First-principles data

Calculations on the Hf_Al–Y_Al center in AlN (defect charge 0, electron spin 1/2, point symmetry ~C1) with PBEsol on HSE06 geometries yield a total net spin on aluminum atoms of 0.21 electrons, a total net spin on hafnium atoms of 0.28 electrons, a total net spin on nitrogen atoms of 0.32 electrons and a total net spin on yttrium atoms of 0.20 electrons.

With HSE06, we obtain for the C_Al–Mg_Al center in α-Al2O3 (defect charge +3, electron spin 3/2, point symmetry ~C1) (remark: the ground state is unsure) a total net spin on aluminum atoms of -0.06 electrons, a total net spin on carbon atoms of 0.00 electrons, a total net spin on magnesium atoms of 0.00 electrons and a total net spin on oxygen atoms of 3.06 electrons.